[PBEsol on HSE06 geometries] hafnium silicate [I4_1/amd, #141], Sb substituting for Hf (Sb_Hf), charge -2, spin 1/2, about D2d symmetry, nucleus: Si with 4 O at 1.61 to 1.63 Å, 3.66 Å from the atom with the most spin, mean of 4 alike (remark: this charge is never the stable one; the isotropic part lacks core polarization): isotropic part of the ²⁹Si hyperfine tensor = 0.98 MHz, axial component b of the ²⁹Si hyperfine tensor (A∥ = a + 2b) = -0.23 MHz